Calculated properties

* orthorhombic dicobalt nitride (Co2N) (Pnnm, No. 58), (100)-oriented surface, 6.3 Å film: DFT-PBEsol surface energy γ 2.3 J m-2
* tetragonal Hf2ZrNbN4 (I-4m2, No. 119), (100)-oriented surface, 11.2 Å film: DFT-PBEsol surface energy γ 1.6 J m-2
* TaMoN (R3m), (11-20) surface, 7.4 Å film: DFT-HSE06 (remark: doubtful: it includes the strain energy of another functional's geometry) surface energy γ 2.9 J m-2
* hexagonal BaMg3 (P63/mmc, No. 194), (0001)-oriented surface, 8.0 Å film: optPBE-vdW (remark: doubtful: it includes the strain energy of another functional's geometry) surface energy γ 0.5 J m-2
* tetragonal TiPtAuCu (I-4m2, No. 119), (100)-oriented surface, 11.7 Å film: DFT-PBEsol surface energy γ 2.1 J m-2
* cubic VMnRuZn (F-43m, No. 216), (110)-oriented surface, 6.2 Å film: MACE-MPA-0 (machine-learned potential) surface energy γ 1.8 J m-2
* orthorhombic Pd3In2Sb (Cmcm, No. 63), (110)-oriented surface, 12.2 Å film: PET-OMat-S (machine-learned potential) surface energy γ 0.7 J m-2
* monoclinic Ni5Ge (C2/m, No. 12), (100)-oriented surface, 11.0 Å film: r2SCAN+rVV10 (remark: doubtful: it includes the strain energy of another functional's geometry) surface energy γ 2.7 J m-2
* orthorhombic MoAl2 (Cmcm, No. 63), (001)-oriented surface, 5.5 Å film: PET-MAD-S 1.6 (machine-learned potential) surface energy γ 2.4 J m-2
* hexagonal Al3As2Sb (P63mc, No. 186), (10-10)-oriented surface, 3.6 Å film: DFT-r2SCAN surface energy γ 0.5 J m-2
* tetragonal SrMg2SnSi (I4mm, No. 107), (100)-oriented surface, 6.9 Å film: DFT-PBEsol surface energy γ 0.9 J m-2
* CoGe (Pnma), (100) surface, 8.0 Å film: BEEF-vdW (remark: doubtful: it includes the strain energy of another functional's geometry) surface energy γ 2.0 J m-2
* tetragonal MgSc2Au2 (P4/mbm, No. 127), (100)-oriented surface, 11.5 Å film: PET-OMat-S (machine-learned potential) surface energy γ 1.3 J m-2
* LaYAl2 (P4/mmm), (110) surface, 5.2 Å film: DFT-PBEsol surface energy γ 1.1 J m-2
* tetragonal Ti3Ru2Cu (P4/mmm, No. 123), (101)-oriented surface, 8.7 Å film: DFT-r2SCAN surface energy γ 2.7 J m-2
* HfTa2MoC4 (C2/m), (010) surface, 4.7 Å film: rMS-RPBEl (remark: doubtful: it includes the strain energy of another functional's geometry) surface energy γ 3.2 J m-2
* tetragonal Sc2Cu2In (P4/mbm, No. 127), (100)-oriented surface, 10.7 Å film: DFT-PBEsol surface energy γ 1.7 J m-2
* hexagonal In3AlO6 (P-6m2, No. 187), (11-20)-oriented surface, 3.4 Å film: DFT-r2SCAN surface energy γ 1.0 J m-2
* GeSi6C (R3m), (11-20) surface, 5.5 Å film: PET-OMat-S (machine-learned potential) surface energy γ 1.1 J m-2
* tetragonal Ba2Rh (P42/mnm, No. 136), (100)-oriented surface, 10.7 Å film: DFT-PBEsol surface energy γ 0.4 J m-2
* monoclinic PtPd4Bi (C2/m, No. 12), (100)-oriented surface, 9.3 Å film: r2SCAN+SOC (remark: doubtful: it includes the strain energy of another functional's geometry) surface energy γ 1.1 J m-2
* TiSiO4 (P-421m), (100) surface, 10.9 Å film: rigid-ion Morse (force field) surface energy γ 1.6 J m-2
* tetragonal Hf5ZrCo4 (P4/mmm, No. 123), (110)-oriented surface, 6.7 Å film: DFT-PBEsol surface energy γ 1.9 J m-2
* Li2TeS3 (P21/c), (001) surface, 3.8 Å film: rMS-RPBEl (remark: doubtful: it includes the strain energy of another functional's geometry) surface energy γ 0.0 J m-2